First-principles data

At the BEEF-vdW level, Ge4Sb4S5Te5 (Cm) shows a formation energy of -0.1 eV atom⁻¹.
At the DFT-r2SCAN level, AlCaSi (I4_1md, #109) shows a formation energy of -0.4 eV atom⁻¹.
According to PET-OMat-S (machine-learned potential), PSe2SiY4 (P2/m, #10) has a formation energy of -1.6 eV atom⁻¹.
At the PET-OMAD-S (machine-learned potential) level, Ga2Se4Te (I4/m, #87) shows a formation energy of -0.4 eV atom⁻¹.
At the DFT-r2SCAN level, BrI4Na5 (I4/mmm, #139) shows a formation energy of -1.7 eV atom⁻¹.
At the MACE-MPA-0 (machine-learned potential) level, La2O5Se2Ta2 (I4/mmm, #139) shows a formation energy of -2.7 eV atom⁻¹.
According to DFT-PBEsol, Cr8NbTa3 (P-4m2, #115) has a formation energy of -0.1 eV atom⁻¹.
At the optPBE-vdW level, Ga5IrTi (P4/mmm, #123) shows a formation energy of -0.3 eV atom⁻¹.